Computed values

We ran r²SCAN on TlPb<sub>2</sub>Te<sub>2</sub>Br in Immm, orthorhombic and found that its computed energy gap is 1.0 eV.